Simulation summary

formula; symmetry; case; theory; remark; result
Al3Ti; I4/mmm, tetragonal; Co atom occupying a Ti lattice site, D0₂₂ phase; PBEsol; "not checked against measurements; it's magnetic in only some functionals"; "formation energy above that of the most favorable Co site, at the Al-rich extreme where the formation energy of a native defect falls to zero 0.00 eV; formation energy above that of the most favorable Co site, at the Ti-rich extreme where the formation energy of a native defect falls to zero 0.74 eV; ΔEf relative to the most stable Co site (midpoint chemical potentials) 0.00 eV"
a-InGaZnO4 cooled at a rate of 270 × 10¹² K/s; -; "O atom (bonded to 3 Ga and 1 Zn; to 3 Ga without the defect; 3.77 Å from the defect) at an O vacancy (charge +2; the missing O was bonded to 1 In, 2 Ga and 1 Zn; nearest metals Ga at 2.1 Å, In at 2.2 Å, Ga at 2.3 Å, Zn at 2.4 Å and Ga at 3.6 Å)"; r2SCAN; "not checked against measurements; a learned potential made the glass; without the cell's charged background, about 0.2 eV higher per unit of positive charge; with the core hole its sign may differ"; "initial-state O 1s binding energy relative to the average for oxygen in the defect-free film 0.13 eV; O 1s binding energy shift in the initial-state approximation, relative to the same atom without the defect 0.01 eV"
zinc-blende BP; F-43m; Be on B's site, charge -1, no free-carrier scattering, 1e20 defects/cm³; HSE06 (partly with r2SCAN force constants) + T-matrix and Boltzmann transport; the same calculation in r2SCAN missed its lab check on dopants that give free carriers; "200 K lattice thermal conductivity 642 W/m-K; 400 K lattice thermal conductivity 269 W/m-K; 600 K lattice thermal conductivity 175 W/m-K"
bare Mo(110) substrate; -; ordered monolayer of the amine C12H27N (R-NH2 → RNH2*, R = dodecyl), coverage 3.58 molecules nm⁻², 1 per surface cell; optB88-vdW on rev-vdW-DF2 geometries; not checked against measurements; monolayer formation energy per molecule from the uncoated substrate and the vapor (negative values favorable) -2.47 eV
TiBr4 adsorption complex on OH-covered amorphous SiO2, with 4.1 OH groups/nm²; -; molecular adsorption, coverage 0.69 nm⁻²; r2SCAN+rVV10; "one small patch, and a learned potential made the glass; the surface is metastable, as it has a lower form"; "length of the shortest O-H···Br H-bond, measured from the surface H atom to the acceptor 2.48 angstrom; largest Br-Ti bond length change upon adsorption 0.037 angstrom"
Cu; Fm-3m, cubic; In on Cu's site at the top of the slip by 1/6[11-2] on (111); PBEsol on r2SCAN geometries; not checked against measurements; E_seg at the site nearest the fault plane, negative for binding -0.125 eV
rock-salt MgO; -; (111) film at 0% biaxial strain, space group Fm-3m; PBEsol; not checked against measurements; "lowest Γ-point optical phonon frequency (16-atom cell, no LO-TO splitting) 273 cm-1; highest long-wavelength optical phonon frequency (16-atom cell, no longitudinal-transverse splitting) 560 cm-1"
atomic P adsorbed on Ni-terminated δ-Ni2Si(100) (axes b < a < c); -; -; rev-vdW-DF2; the surface itself rearranges; "smallest bond length between P of the adsorbate and Ni of the surface 2.30 angstrom; smallest bond length between P of the adsorbate and Si of the surface 2.32 angstrom"